First-principles data

VPd3 [Pm-3m], +1% biaxial strain in the (001) plane, other dimensions held; DFT (PBEsol) (remark: doubtful); mean Fermi velocity 2.084 10⁵ m/s
Hg8S3Se4Te [P4/mmm]; PET-MAD-S 1.6 (machine-learned potential); shear modulus (Hill average) 17.71 GPa; Young's modulus (Hill average) 48.14 GPa; elastic constant C11 82.96 GPa; elastic constant C12 41.52 GPa; elastic constant C13 46.65 GPa; elastic constant C33 78.58 GPa
MnTcF6 [Fm-3m], ferromagnetic (111) sheets with alternating magnetization; HSE06 hybrid DFT (remark: doubtful: the run may have ended in a false, metastable or unconverged electronic or spin state); net moment 0.12 μB per atom
SrCr2O5 [P21/m], on the lattice of SrV2O5; HISS (remark: doubtful); net moment 0.00 μB per atom
AsOF [Cc]; r2SCAN+D3(BJ); hole mass (harmonic mean over directions) 1.790 m_e
BeCu2ZrS4 [I-42m]; r2SCAN meta-GGA; theoretical smallest direct gap 1.480 eV
W7Ge [I4/mmm]; r2SCAN meta-GGA; density of states within about 0.2 eV of the Fermi level 0.495 states/eV per atom
MnMoSe3Te [Pm]; SOGGA; largest spin moment on one atom 1.742 μB